Simulation summary

Crystal	System	Functional	Remark	Shortest lattice constant [Å]	Middle lattice constant [Å]	Longest lattice constant [Å]	Volume per formula unit [Å³]	Largest displacement from an ideal site [Å]
anatase TiO$_{2}$ supercell of 8 formula units with 1 Pb and 2 Ta substituting for Ti	lowest arrangement found, stress-free, space group P2	r2SCAN+rVV10	not checked against measurements	3.803	3.803	10.823	39.12	0.83